Computed values

PBEsol ΔSCF on r2SCAN geometries run on monoclinic ZrHfO4 in Pc, no. 7, C_O, polar orthorhombic phase, Hf and Zr in alternate (001) planes, charge +2, on the O site with 2 Hf at 2.12 to 2.24 Å and 2 Zr at 2.15 to 2.26 Å, atom: Hf with 6 O at 2.03 to 2.27 Å and 1 C at 2.18 Å, 2.2 Å from the defect (remark: such values missed their lab check, which had only other elements; the frozen core may make Hf's shifts 10 to 20% too large) finished: Hf 4f XPS chemical shift relative to the defect-free host = -0.45 eV
PBEsol ΔSCF on r2SCAN geometries run on m-HfO2, C_O-C_O, charge +2, on the O site with 3 Hf at 2.04 to 2.14 Å, atom: C with 1 C at 1.25 Å and 3 Hf at 2.34 to 2.76 Å, part of the defect (remark: such values missed their lab check) finished: C 1s BE shift referenced to the C_i defect with charge +4 = -7.37 eV
HSE06 on r2SCAN geometries run on amorphous InGaZnO4, Zn atom (bonded to 4 O; to 5 O without the defect; 2.46 Å from the defect) at an O vacancy holding two H (charge +2; as one H on metal and a hydroxyl; the missing O was bonded to 1 In, 1 Ga and 1 Zn; nearest metals Ga at 1.8 Å, In at 2.4 Å, Zn at 2.5 Å, Zn at 3.0 Å and Ga at 3.6 Å) (remark: such values missed their lab check; a learned potential made the glass) finished: QCC C_Q for Zn-67 = 17.1 MHz
DFT-HSE06 run on oxygen vacancy with incorporated fluorine near the interface of amorphous SiO2 on amorphous InGaZnO4, model 2, 2.3 Å into the amorphous InGaZnO4 from interface 1 (remark: one site in one model; the defect moves or rebonds away from this site; an unsure charge correction; a lower structure may be missing; not checked against measurements) finished: passivation energy with respect to molecular F2 for EF at midgap of amorphous InGaZnO4 (exothermic < 0) = -1.66 eV, ΔE_pass for HF → passivated defect + 1/2 H2, EF at midgap of a-InGaZnO4 (negative = exothermic) = 1.25 eV
r2SCAN ΔSCF on r2SCAN+rVV10 geometries run on clean (0001)-oriented α-Al2O3 surface, F atom (bonded to W, and to Al of the surface; F-W 2.09 Å, F-surface Al 1.80 Å) of intact adsorbed WF6, coverage 0.73 per nm² (remark: its lab check passed, but had no case like this; partly dissociated, with a bond stretched by over 18%; at best metastable, as a reacted form is lower; a bond of the surface opens) finished: binding energy Eb of the fluorine 1s level with respect to the vacuum level of the surface without adsorbates (calibrated to one measured line) = 691.65 eV
DFT-HSE06 run on zincblende AlAs, As_Al, in its lowest form at each charge (remark: not checked against measurements) finished: ΔEf (q = 0) at a hydrostatic volume change ΔV/V0 = -1.5% = 62 meV, ΔEf (q = 0) at a hydrostatic volume change ΔV/V0 = +1.5% = -62 meV, E_form(ε_biax = -2%) − E_form(ε_biax = 0), (001) plane, q = 0 = 70 meV, E_form(ε_biax = +2%) − E_form(ε_biax = 0), (001) plane, q = 0 = -101 meV, formation energy relative to the unstrained crystal at -1% strain under [110] uniaxial stress, defect charge 0 = 15 meV, formation energy relative to the unstrained crystal at +1% strain under [110] uniaxial stress, defect charge 0 = -28 meV
RPBE run on Al-doped Σ19(331)[1-10] symmetric tilt GB of fcc Cu, one solute atom per 1.11 nm² (remark: only its sign in r2SCAN was checked against measurements) finished: Δ(2γ_int) per solute atom in the Rice-Wang model, solute at its most stable site on either fracture surface (negative = embrittling) = 0.05 eV
r2SCAN+rVV10 run on SiF4/β-Si3N4(0001) with 6.0 OH and 6.0 NH per nm², coverage 0.67 per nm², intact (remark: not checked against measurements; the surface is metastable, as it has a lower form) finished: adsorption energy, defined as E(adsorbate/surface) − E(surface) − E(free adsorbate) = -0.40 eV
CCSD(T)//ωB97X-D3(BJ) run on gas-phase dissociative electron attachment e⁻ + AlMePh → AlMe + Ph⁻ (remark: not checked against measurements) finished: reaction threshold energy from thermochemistry at 0 K = 1.20 eV
CCSD(T)//PBE0-D3(BJ) run on gas-phase reaction ZnCl(NMe2) → ZnHCl + MeN=CH2 (remark: not checked against measurements) finished: one-step activation enthalpy at 298 K = 176.4 kJ/mol
RPBE//rev-vdW-DF2 run on Mo(C6H6) adsorbed on CN-precovered Mo(110) with 4.5 CN per nm², 1.12 nm² cell (remark: the same calculation in rev-vdW-DF2 missed its lab check on clean surfaces; the layer rearranges into a higher form than its reference, and a lower one may exist) finished: formation energy w.r.t. Mo(s) + CH4(g) + H2(g) = 6.39 eV
RPBE//r2SCAN+rVV10 run on Pt(111) with 3.7×10¹⁴ Cl/cm² on its terrace, etch step *PtCl + *Cl → PtCl2(g) (the Pt is an adatom, and takes Cl from the terrace), 1.07 nm² cell (remark: not checked against measurements; its electronic state is in doubt; the open-shell product is less sure) finished: reaction energy to the separated products = 1.31 eV, product desorption energy = 1.40 eV, E_des of the product from its lowest-energy adsorbed state found = 1.78 eV
ωB97M-V//ωB97X-D3(BJ) run on gaseous CF3CHO, name: trifluoroacetaldehyde (remark: not checked against measurements) finished: vertical detachment energy of the anion = 1.12 eV
transition-state theory on r2SCAN+rVV10 run on bare W(110), reaction [C2H3O2]* + Hf(OiPr)4 → OiPr* + [C2H3O2]Hf(OiPr)3* (Hf(OiPr)4 = tetraisopropoxohafnium) at a full inhibitor layer of acetic acid (bound by AcOH → C2H3O2* + ½ H2; 7.4 per nm²), 1.48 nm² cell, gas at 10 Pa (remark: not checked against measurements; from a constrained structure, not a true saddle; the final products' energy is unknown; with estimated vibrations) finished: log10(r_net / s⁻¹) per site at 150 °C, competing reactions neglected = -80.6, log10(r_net / s⁻¹) per site at 250 °C, competing reactions neglected = -66.3, log10(r_net / s⁻¹) per site at 350 °C, competing reactions neglected = -56.6
ωB97M-V//PBE0-D3(BJ) run on the gas-phase reaction AlMe2(nBu) → AlHMe2 + C4H8, C4H8: 1-butene (remark: this method missed its lab check) finished: one-step activation enthalpy at 298 K = 120.1 kJ/mol, Gibbs activation energy of the one-step reaction at 298 K and 1 bar = 122 kJ/mol, Gibbs activation energy of the one-step reaction at 500 K and 1 bar = 123 kJ/mol, Gibbs activation energy of the one-step reaction at 700 K and 1 bar = 123 kJ/mol
HSE06 on r2SCAN geometries run on amorphous mixed oxide of indium, gallium and zinc in the atomic proportions 2:3:1, Ga atom (neighbours O at 1.82, 1.84 and 1.84 Å; nearest metal Ga at 3.16 Å; 1.8 Å from the defect) with the most spin in its sphere at an O vacancy (charge +1; the missing O was bonded to 1 In and 2 Ga; nearest metals Ga at 1.8 Å, In at 2.1 Å, Ga at 2.6 Å, Ga at 3.4 Å and Ga at 3.7 Å) (remark: a learned potential made the glass; this form is never the stable one in HSE06) finished: integrated s spin density within the atom's PAW sphere = 0.049 electrons, p spin population ρp inside the atom's PAW sphere = 0.069 electrons, on-site d spin population (PAW sphere) = 0.012 electrons
r2SCAN + Boltzmann transport with a constant mean free path run on tetragonal V3S in I-42m, no. 121, r2SCAN structure (remark: this method missed its lab check; the bands' parts of the mean Hall coefficient nearly cancel, so unequal scattering could change even its sign) finished: apparent carrier concentration from the magnitude of the mean Hall coefficient at 295 K = 4.24 ×10²² cm⁻³, Hall mobility per nm of mean free path at 295 K = 0.694 cm²/Vs
r2SCAN+rVV10//rev-vdW-DF2 run on adsorbed NiF2 on Ni–Si-terminated NiSi(010) (lattice constants ordered b < a < c) (remark: the same calculation in rev-vdW-DF2 missed its lab check on binding energies; some starts fell apart, so it may be short-lived) finished: ΔG of adsorption at 200 °C and a pressure of 10 Pa, harmonic adsorbate model = -1.89 eV, ΔG of adsorption at 300 °C and a pressure of 10 Pa, harmonic adsorbate model = -1.64 eV, ΔG of adsorption at 400 °C and a pressure of 10 Pa, harmonic adsorbate model = -1.38 eV
r2SCAN-D4//ωB97X-D3(BJ) run on reaction GaH2(NH3)(g) → GaH2(g) + NH3(g) (remark: not checked against measurements) finished: bond dissociation energy (BDE) at 0 K = 0.76 eV
ωB97X-D3(BJ) run on the reactant complex of the gas-phase ligand exchange Pt(CH3)2(CO)2 + AlCl3 → Pt(CH3)Cl(CO)2 + Al(CH3)Cl2, singlet finished: S − S(separated reactants) at 298 K and 1 bar = -172.4 J/(mol K), r_Pt–Al (extra reactant–reactant bond) = 2.53 Å, MBO(Pt–Al) for the additional bond between reactants 1 and 2 = 0.54, Hirshfeld fragment charge (first reactant) = 0.36 e
HISS run on missing O atom near the interface of amorphous HfO2 with amorphous InGaZnO4, 1.4 Å into the amorphous InGaZnO4 from interface 1, at a site bonded to 1 Ga + 2 Zn (remark: one site in one model; shallow levels aren't counted; includes a wider rearrangement of the stack; a lower structure may be missing) finished: stable charge state q for any EF in the a-InGaZnO4 gap = 2 e
r2SCAN+rVV10//rev-vdW-DF2 run on the reaction CHCHCCHCH* → CHCHCCHC* + H* on Ni(111) (remark: not checked against measurements) finished: ΔrE for separately adsorbed species = 0.14 eV
ωB97X-D3(BJ) run on the transition state of the gas-phase reaction Ru(EtCp)(dmpd) + Si(OH)(NH2)3 → Ru(OSi(NH2)3)(dmpd) + EtCpH, singlet path; second reactant: a molecular model of a silanol on nitride; surface modeled: silicon nitride; EtCpH: 1-ethylcyclopentadiene, dmpd: 2,4-dimethylpentadienyl (remark: another of the model's groups binds in the highest saddle, which may lie too low) finished: imag. freq. (abs. value) = 1388 cm^-1, r_Ru–N (extra reactant–reactant bond) = 2.16 Å, MBO(Ru–N) for the additional bond between reactants 1 and 2 = 0.44, Hirshfeld fragment charge (first reactant) = -0.04 e
ωB97M-V/SMD//B3LYP-D4 run on the aqueous cleavage of the Si-H bond of SiH2F-H by water, 3 further explicit waters, in pure water, associative path (remark: this method missed its lab check; in ωB97M-V/SMD it lies below a neighboring minimum, so is no barrier from that side) finished: ΔG(TS2, 2 H transfers) vs. separated reactants at 25 °C = 61.0 kJ/mol
DFT-r2SCAN run on cubic Ir in Fm-3m, no. 225, Os substituting for Ir at an intrinsic stacking fault (ISF) on (111) finished: osmium Bader net charge at the nearest site to the fault plane = 0.33 e, nearest-neighbor distance of Os on the site nearest the fault plane = 2.697 Å, net atomic charge of Os from Bader analysis, far from the fault = 0.34 e, nearest-neighbor distance of Os far from the fault = 2.704 Å, relaxation volume Ω_rel in the bulk-like region distant from the fault = -0.2 Å3
ωB97M-V//ωB97X-D3(BJ) run on unimolecular decomposition MoF3Cl2⁻ → Cl + MoF3Cl⁻ in vacuum (remark: not checked against measurements) finished: dissociation energy at 0 K = 3.60 eV
rev-vdW-DF2 run on single O atom bound to the Al termination of γ-TiAl(110) finished: net atoms-in-molecules (AIM) charge of the adsorbate = -1.62 e, adsorption-induced work function change at a coverage of one adsorbate per 1.37 nm² = -0.06 eV, highest harmonic vibrational frequency of the adsorbate = 405 cm^-1
HSE06 on r2SCAN geometries run on In-Ga-O in the amorphous phase (In:Ga at. ratio 1:5), O atom (bonded to 1 In and 3 Ga; 2.61 Å from the defect) at an O vacancy holding one H (charge +1; as H on metal; the missing O was bonded to 1 In and 2 Ga; nearest metals Ga at 1.8 Å, In at 2.2 Å, Ga at 2.3 Å, Ga at 3.4 Å and Ga at 3.7 Å) (remark: such values missed their lab check; a learned potential made the glass) finished: oxygen-17 quadrupolar coupling C_Q = 2.50 MHz
r2SCAN + T-matrix and Boltzmann transport run on corundum-type Ga2O3, Si_Ga, charge +1, no free-carrier scattering, 1e20 defects/cm³, averaged over directions (remark: this method missed its lab check on dopants that give free carriers; the defect's scattering is probably a little low) finished: lattice contribution to thermal conductivity at room temperature including boundary scattering with Lb = 20 nm = 5.64 W/(m·K), lattice contribution to thermal conductivity at room temperature including boundary scattering with Lb = 100 nm = 8.69 W/(m·K), lattice contribution to thermal conductivity at room temperature including boundary scattering with Lb = 1000 nm = 12.9 W/(m·K)
DFT-r2SCAN run on Si in Fd-3m, in shear on (001) along [110], other stresses relaxed finished: minimum phonon frequency over q-points commensurate with a small supercell at a shear strain of 24.5% (excluding acoustic modes at Γ, imaginary given as negative) = 3.57 THz
PBEsol ΔSCF on HSE06 geometries run on model 2 of the polar SiO2/4H-SiC interfaces, Si atom (bonded to 1 F at 1.59 Å and 3 C at 1.86 to 1.87 Å; bonded to the added F; 0.8 Å into the 4H-SiC from the interface at the Si face (0001) of 4H-SiC) at a Si dangling bond (backed by three C) with added F (charge 0; 0.1 Å into the 4H-SiC from the interface at the Si face (0001) of 4H-SiC) in a stack (remark: atoms' shifts narrowly missed their lab check; one small model of the interface; the frozen core made Si's shifts 12% too large in test molecules) finished: ΔEB(Si 2p) relative to the mean EB inside the 4H-SiC without the defect = 0.64 eV, initial-state contribution to the Si 2p core-level shift relative to the mean line position inside defect-free 4H-SiC = 0.25 eV, Si 2p CLS, final-state part (ref. mean line inside defect-free 4H-SiC) = 0.39 eV
BEEF-vdW on rev-vdW-DF2 geometries run on bare Cu2O(111), ordered monolayer of the thiol C10H5F17S (R-SH → RS* + H*, R = 1H,1H,2H,2H-perfluorodecyl, H* on a surface anion), 3.23 molecules per nm², 1 per cell (remark: this kind of calculation missed its lab check; such changes were mostly too negative; a non-stoichiometric surface may be more stable; includes a rearrangement of the surface) finished: work function change upon coating (vacuum level shift, no band bending) = -0.43 eV